La(SO$_4$)Cl [No. 14] / DFT (r2SCAN) / vibrational free energy (50 K) 79 meV/atom / vibrational free energy (100 K) 76 meV/atom / vibrational free energy (200 K) 64 meV/atom / vibrational free energy (298 K) 45 meV/atom / vibrational free energy (600 K) -48 meV/atom / vibrational free energy (1000 K) -224 meV/atom
Li$_3$AlH$_6$ (lithium aluminum hexahydride) [No. 148] / DFT (r2SCAN) / theoretical band gap 4.22 eV
SrAg2Al5 [Immm] / DFT (r2SCAN) / superconducting temperature at other mu star (0.10) 0.23 K / superconducting temperature at other mu star (0.16) 0.00 K
HfGe$_2$F$_8$ [No. 12] / hybrid DFT (HSE06) / electronic permittivity 2.58 / refractive index 1.61 / birefringence 0.070 / reflectance below the gap 0.054 / electronic polarisability 13.6 Å³ per formula unit